{"formula": "4H-SiC", "case": "Si_C-O_i associate, 4H polytype, charge +2, C1 symmetry, local vibrational mode: the 5th highest of 5, shared by the defect's O and Si, in a phonon gap", "xc": "r2SCAN", "KE(defect O)/KE(mode)": 0.37, "KE(defect Si)/KE(mode)": 0.19, "fractional contribution to the mode kinetic energy from one Si neighbor 2.19 Å from the defect's Si": 0.08, "fractional contribution to the mode kinetic energy from one Si neighbor 2.10 Å from the defect's Si": 0.03, "kinetic energy distribution (KED) fraction for one carbon atom 2.32 Å from the defect's silicon": 0.03, "kinetic energy distribution (KED) fraction for one carbon atom 2.04 Å from the defect's silicon": 0.02}
{"formula": "diamond cubic Si", "case": "Te_Si-O_i associate, charge +1, Cs symmetry, local vibrational mode: the highest of 2, an asymmetric Si-O-Si stretch", "xc": "r2SCAN", "KE(defect O)/KE(mode)": 0.80, "kinetic energy distribution (KED) fraction for one silicon atom 1.60 Å from the defect's oxygen": 0.13, "kinetic energy distribution (KED) fraction for one silicon atom 1.63 Å from the defect's oxygen": 0.07, "displacement angle θ relative to ⟨111⟩ (defect O) [°]": 4}